Calculated properties

According to r2SCAN meta-GGA, CaF$_6$K$_2$Pb in P2$_1$/c has a V$_{zz}$(K) of -1.41 ×10²¹ V/m², a K quadrupolar asymmetry parameter η$_Q$ of 0.67, an absolute value of the nuclear quadrupole coupling constant of potassium of 2.05 MHz, a highest K NQR frequency of 1.10 MHz, a V$_{zz}$(Ca) of 0.67 ×10²¹ V/m² and a Ca quadrupolar asymmetry parameter η$_Q$ of 0.44.